VRuAg2 (#129), neutral vanadium-on-ruthenium antisite, 32-atom supercell, referenced to the pure elements by r2SCAN meta-GGA → formation energy 0.77 eV
Si4CGe3 (Pmm2), Pb substituting for Si (site 8 of 8), 6.25% Pb by HSE06 hybrid DFT → density of states within about 0.4 eV of the Fermi level 0.060 states/eV per atom
Ge3Si (#26), (010) surface plane, H-passivated thin film, t = 6.9 Å by DFT-LDA → electron affinity 3.63 eV
YZrCo2 (P4/mmm) by EV93 → density of states within about 0.4 eV of the Fermi level 0.549 states/eV per atom, spin polarisation near the Fermi level 29.51 %, largest spin moment on one atom 1.133 μB
SrLa2AlO (#123), Sr_Al^{×} center, 30-site supercell by r2SCAN+SOC → density of states within about 0.4 eV of the Fermi level 0.673 states/eV per atom
In2AlN2As (#44), (100) surface plane, 5.5-Å-thick slab by r2SCAN meta-GGA → electron affinity 4.51 eV
Fe7Ir (#139), V_Fe^{×} center (site 2 of 3), 32-atom supercell, Ir-rich conditions by MS0 (remark: doubtful: it includes the strain energy of another functional's geometry) → formation energy 2.25 eV
NiPd4Ag3 (#69) by EAM (force field) → bulk modulus 156 GPa
Rb2KP (#63) by MACE-MPA-0 (machine-learned potential) → volume 39.3 Å³ per atom
YbCu2 (#194) by HSE06 hybrid DFT → density of states within about 0.4 eV of the Fermi level 0.403 states/eV per atom
Y6In5Ga (#12), V_Y^{×} center (next to 2 Ga, 6 In and 6 Y), 36-atom supercell, referenced to the pure elements by r2SCAN meta-GGA → formation energy 1.52 eV
MgScNi, (001) film, ~8 Å thick, indexed on the ordered crystal's axes by HSEsol+SOC → density of states within about 0.2 eV of the Fermi level 0.688 states/eV per atom
BaMn2C2 (#139) by SevenNet-0 (machine-learned potential) → bulk modulus 71 GPa
ScZn2 (#189), V_Zn^{×} center (next to 3 Sc and 6 Zn), 27-site supercell by r2SCAN+D3(BJ) → density of states within about 0.4 eV of the Fermi level 0.545 states/eV per atom
Pb6Cd2SeTe7 (#6), V_Pb^{×} center (site 1 of 6), 32-site supercell by HSE06 hybrid DFT → computed widest gap near the Fermi level 0.851 eV, computed gap between filled and empty levels 0.000 eV
Nb3Ru (#63), (001) surface plane, 6.8-Å-thick slab by r2SCAN meta-GGA → surface energy 2.57 J/m²
Ge3Si2C (#156), (11-20) surface plane, 9.2-Å-thick slab by r2SCAN+rVV10 (remark: doubtful: it includes the strain energy of another functional's geometry) → surface energy 0.74 J/m²
Y5Bi4S (#87), (001) surface plane, 9.2-Å-thick slab by r2SCAN meta-GGA → computed band gap 0.00 eV
Sr3Si2As4 (#15), (001) surface plane, 6.2-Å-thick slab by HSE06 hybrid DFT → electron affinity 2.81 eV
Pd5AuAl6 (#10), (001) surface plane, 19.5-Å-thick slab by rMS-RPBEl → work function 4.67 eV
MnCoB2 (#26), (010) surface plane, 7.9-Å-thick slab by r2SCAN meta-GGA → work function 4.09 eV
CoCu2Al2 (#139) by r2SCAN meta-GGA → magnetic moment 0.37 μB per atom
Ta2Ru5As (#55) by PET-MAD-S 1.6 (machine-learned potential) (remark: without LO-TO splitting) → highest zone-center phonon 254 cm⁻¹
Hg2Zn2SeTe3 (#156), (11-20) surface plane, 6.6-Å-thick slab by PET-OMAD-S (machine-learned potential) → surface energy 0.21 J/m²
InAu2Sb (#123) by DFT (PBEsol) → bulk modulus 88 GPa
Nb5Te4 (#87), Cd_Nb center (12-fold site), substitution level 1/15 by r2SCAN meta-GGA → density of states within about 0.4 eV of the Fermi level 0.647 states/eV per atom
La2CuAl6Si4 (R-3m), (10-11) surface, 3.6 Å film by HSE06 hybrid DFT (remark: doubtful: it includes the strain energy of another functional's geometry) → surface energy 1.15 J/m²
La2Ir2Ga3 (#12) by r2SCAN meta-GGA → volume 20.7 Å³ per atom
CaYAu2Ga4 (Amm2), Ti substituting for Ca, 1 in 4 by HSE06 hybrid DFT → substitution energy 1.64 eV
MoCo3Si5 (#156), (11-20) surface plane, 5.7-Å-thick slab by r2SCAN+rVV10 → work function 4.86 eV
In4Ga3N7 (#119), As_N center (site 1 of 4), x_As = 14.3% by r2SCAN meta-GGA → lattice constant a 3.475 Å, lattice constant c 35.03 Å, mean distance from the doped site to its 4 nearest neighbours 2.478 Å, change in volume per atom 10.50 %
Ba2CaRuO6 (#225), Ta_Ca center, substitution level 1/4 by r2SCAN+D3(BJ)-ATM (remark: not the ground state) → density of states within about 0.4 eV of the Fermi level 0.180 states/eV per atom, spin polarisation near the Fermi level 96.36 %, net spin moment of the cell 11 μB, largest spin moment on one atom 1.550 μB